Computed values

[GGA-PBEsol] BaSn2F5I [Pmma], neutral I vacancy, 36-atom cell, from the pure elements: energy of formation = 3.05 eV
[HSE06 hybrid DFT] RaBe2P2 [I4/mmm], (100) surface, 9.4 Å film: E_vac − E_VBM = 4.17 eV
[r2SCAN meta-GGA] Ru2PtAg [R3m, no. 160], (11-20) surface plane, 8.1 Å thick film: surface energy σ = 2.22 J/m^2
[r2SCAN meta-GGA] NiCu2Al [P4/mmm, no. 123]: N(E) within ~0.4 eV of EF = 0.408 states/eV per atom
[HSE06+D3(BJ)] ordered Ta0.5Nb0.5MoS4 [Pmm2, no. 25]: N(E) within ~0.4 eV of EF = 0.254 states/eV per atom
[HSE12s+SOC] PtTe5, (100) film, about 10 Å thick, with S for the outermost Te: calculated band-gap energy = 0.00 eV
[GGA-PBEsol] Ca3MnGa3Ge2, thin film exposing the (10-10) face, ~12 Å thick, indexed on the ordered crystal's axes: total magnetic moment per atom = 0.38 μB/atom
[DFT-LDA] BeHgZnS3 [Imm2, no. 44], (100) surface plane, 7.4 Å thick film: electron affinity (EA) = 4.44 eV
[DFT-LDA] Na2Ga2GeS6 [Fdd2, no. 43], neutral Na self-interstitial, 44-atom supercell, referenced to the pure elements (remark: doubtful: it includes the strain energy of another functional's geometry): energy of formation = -0.17 eV
[HSE06 hybrid DFT] monoclinic InVO4 [C2/m], Nb substituting for In (site 2 of 2), 1 in 4 (remark: doubtful: it includes the strain energy of another functional's geometry): substitution energy E_sub = -2.69 eV
[HSE06 hybrid DFT] Pd2AgSb [Fm-3m, no. 225], (110) surface plane, 6.8 Å thick film: E_vac − EF = 4.66 eV
[r2SCAN meta-GGA] W2Mo3S9Se, neutral S vacancy (site 8 of 9) in a sheet, 30-atom cell (remark: doubtful): E_vac − E_VBM = 5.69 eV
[HISS+SOC] Ba2SnTe3 [P-3m1, no. 164], (11-20) surface plane, 7.1 Å thick film: calculated minimum direct energy gap = 0.956 eV
[r2SCAN meta-GGA] EuH2C2O6 [Amm2, no. 38]: largest single-site spin moment (m_max) = 5.902 μ_B
[PET-OMat-S (machine-learned potential)] LiNbO3-type ZnSnO3 [R3c], Mg substituting for Zn, 1 in 8: substitution energy E_sub = -2.75 eV
[DFT-LDA] indium(I) sulfide [P31m, no. 157], (10-10) surface plane, 17.1 Å thick film: electron affinity (EA) = 4.23 eV
[HSE06 hybrid DFT] In2TiF6 [C2/m], (010) surface, 15.0 Å film: calculated minimum direct energy gap = 2.304 eV
[r2SCAN meta-GGA] FrTl2Cl3 [I4/mmm]: cell parameter a = 4.770 angstrom, lattice constant c = 19.94 angstrom
[optB88-vdW] W2FeB2 [P4/mbm, no. 127], Ni-for-Fe substitution, site fraction 1/6: N(E) within ~0.4 eV of EF = 0.516 states/eV per atom, spin polarization near the Fermi level = -27.33 %, total magnetization of the cell = 8.227 μ_B, largest single-site spin moment (m_max) = 1.561 μ_B
[GGA-PBEsol] Sc2Hf2Co3 [R-3m, no. 166] (remark: without LO-TO splitting): top zone-centre optical mode = 262 cm-1
[GGA-PBEsol] HfSn3O8 [P2]: conduction-band effective mass = 0.27 m₀
[HSE06 hybrid DFT] HfPd9Sn2 [P4/mmm, no. 123], Zn-for-Sn substitution, site fraction 1/4: N(E) within ~0.4 eV of EF = 0.234 states/eV per atom
[optB88-vdW] BaInP [Pnma, no. 62], (100) surface plane, 15.2 Å thick film: N(E) within ~0.2 eV of EF = 0.418 states/eV per atom
[r2SCAN meta-GGA] CoNiCu4 [P3m1, no. 156], (11-20) surface plane, 7.5 Å thick film (remark: doubtful: it includes the strain energy of another functional's geometry): surface energy σ = 2.01 J/m^2
[PET-OMAD-S (machine-learned potential)] WPt8 [I4/mmm]: frequency of the lowest Γ-point optical mode (negative values denote imaginary frequencies) = 91.45 cm-1
[TASK] tungsten ditelluride [P-6m2, no. 187], 2D slab, 3-layer stack: E_vac − E_VBM = 4.56 eV
[GGA-PBEsol] Fr2LuAgBr6 [I4/mmm, no. 139], I-for-Br substitution, site fraction 1/18: substitution energy E_sub = 0.55 eV
[MACE-MPA-0 (machine-learned potential)] HfZr2Rh2NiAl3 [Amm2, no. 38]: ΔEf = -0.80 eV per atom
[PBE0-1/3] K2BaMo2O8 [R-3m], neutral O vacancy (2-fold site), 26-atom cell: calculated energy gap between occupied and unoccupied states = 4.354 eV
[optPBE-vdW] Zr2ZnN [Cmcm, no. 63]: ΔEf = -1.11 eV per atom
[SevenNet-0 (machine-learned potential)] Ba7YAu2Ga2 [Imma], far pair: pairwise interaction energy ΔE_int (positive = repulsive) = 0.100 eV
[r2SCAN meta-GGA] BaAu2Sn [R-3m, no. 166], Cu-for-Au substitution, site fraction 1/16: substitution energy E_sub = 0.66 eV